| Crystal | Space group | System | Functional | Remark | Result |
|---|---|---|---|---|---|
| intermetallic Pt6GaSn | Fm-3m | - | GGA-PBEsol | - | D(E) averaged from about 0.2 eV below to about 0.2 eV above E_F 0.496 states/eV per atom |
| intermetallic CoIn6 | P4/mmm | -2% uniaxial strain along [100] | HSE06 hybrid DFT | - | D(E) averaged from about 0.2 eV below to about 0.2 eV above E_F 0.489 states/eV per atom; strain energy 2.316 meV atom⁻¹; axial stress under uniaxial loading (tensile positive) -1.467 GPa |
| lithium magnesium oxide Li3MgO | Pm-3m | - | OFR2 | - | D(E) averaged from about 0.2 eV below to about 0.2 eV above E_F 0.459 states/eV per atom |
| NbO | P-6m2 | - | GGA-PBEsol | - | D(E) averaged from about 0.2 eV below to about 0.2 eV above E_F 0.522 states/eV per atom; average electron speed at the Fermi level 6.216 10⁵ m/s |
| intermetallic Ba2IrPtIn4 | Amm2 | -1% uniaxial strain along [010] | vdW-DF-C09 | doubtful | D(E) averaged from about 0.2 eV below to about 0.2 eV above E_F 0.436 states/eV per atom |
| scandium platinum aluminum germanide Sc2PtAl4Ge2 | I4/mmm | - | GGA-PBEsol | - | D(E) averaged from about 0.2 eV below to about 0.2 eV above E_F 0.384 states/eV per atom |
| MoVS2Se2 | P-6m2 | - | rVV10 | - | D(E) averaged from about 0.2 eV below to about 0.2 eV above E_F 0.423 states/eV per atom; spin polarization around the Fermi energy -50.61 %; G_Hill 28.87 GPa; Hill-averaged Young's modulus 72.56 GPa; elastic stiffness coefficient c11 164.9 GPa; elastic stiffness coefficient c12 43.30 GPa |
| ordered Zr0.5Ti0.5SeTe | P3m1 | at 1.5 GPa | HSE06 hybrid DFT | - | D(E) averaged from about 0.2 eV below to about 0.2 eV above E_F 0.157 states/eV per atom |